DFT results

Calculations on LuCr2Ga2 (I4/mmm) with r²SCAN yield a net magnetic moment μ of 0.00 μB/atom.
With MACE-MPA-0 (machine-learned potential), we obtain for TaCo2Cu (Fm-3m) a volume per atom of 12.7 Å3/atom.